DFT results

| formula | symmetry | method | calculated least direct gap [eV] | calculated band gap with spin-orbit coupling [eV] | density [g/cm³] | energy above competing phases [meV/atom] |
|---|---|---|---|---|---|---|
| Lu2ZnHfO6 | Pna21 | r²SCANh | 5.08 | 5.04 | 9.29 | 27 |